Rh [No. 225], freestanding (111) thin film (t = 3.08 nm), 14 ML thick by RPBE on rescaled r2SCAN geometries (remark: not checked against measurements) → formation energy per atom relative to the parent bulk crystal at 0 K 0.102 eV per atom, effective surface energy γ_eff at 0 K (excess energy per nominal area) 1.78 J m⁻²